{"compound": "cesium molybdenum oxide (Cs7Mo3O13)", "space_group": "P21/m", "method": "r2SCAN+U", "remark": "the magnetic order is undecided", "maximum local magnetic moment [Bohr magnetons]": 0.92, "μ0M [T]": 0.02, "min(E_non-FM) − EFM [meV per magnetic atom]": 0.0}
{"compound": "Co2PtGe4As2", "space_group": "P21/c", "method": "r2SCAN", "D_calc [g cm⁻³]": 8.66, "energy relative to the most stable decomposition products [meV/atom]": 76, "E_coh per atom [eV per atom]": 4.21, "electronic DOS g(EF) [per eV per atom]": 0.22}
{"compound": "Mg2Pt3O8", "space_group": "R-3m", "method": "r2SCAN", "D_calc [g cm⁻³]": 8.29, "energy relative to the most stable decomposition products [meV/atom]": 29, "E_coh per atom [eV per atom]": 4.67}
{"compound": "BaLaSbS2", "space_group": "P4/nmm", "method": "r2SCAN+rVV10", "cell volume per atom [Å3/atom]": 28.4}
{"compound": "BaMg3CrO12P2", "space_group": "P-3", "method": "HSE06", "calculated Eg [eV]": 4.12}
{"compound": "Ta5CuBiAg5Cs12Te24", "space_group": "F222", "method": "HSE06", "calculated SOC-corrected band gap [eV]": 0.88}
{"compound": "Hf2TlB3", "space_group": "P-3m1", "method": "r2SCAN", "D_calc [g cm⁻³]": 12.28, "energy relative to the most stable decomposition products [meV/atom]": 63, "E_coh per atom [eV per atom]": 6.31, "electronic DOS g(EF) [per eV per atom]": 0.36}
{"compound": "K3SbO4", "space_group": "P-1", "method": "r2SCAN+rVV10", "bulk modulus B0 [GPa]": 47}
{"compound": "intermetallic CaRe9Ru50", "space_group": "P-62m", "method": "PBEsol", "bulk modulus B0 [GPa]": 339}
{"compound": "MgIn3Te4", "space_group": "I-42m", "method": "r2SCAN+rVV10", "D_calc [g cm⁻³]": 6.14, "energy relative to the most stable decomposition products [meV/atom]": 150, "E_coh per atom [eV per atom]": 2.91, "electronic DOS g(EF) [per eV per atom]": 0.32}
{"compound": "KLuO2", "space_group": "P63/mmc", "method": "HSE06", "calculated minimum direct band gap [eV]": 5.51}
{"compound": "Sc6Ta2C7", "space_group": "P4332", "method": "r2SCAN", "shear modulus [GPa]": 122, "Young's modulus E [GPa]": 289}